Computed values

| compound | space group | method | ΔEf [eV per atom] |
|---|---|---|---|
| Zr3O2 | #160 | DFT (r2SCAN) | -2.32 |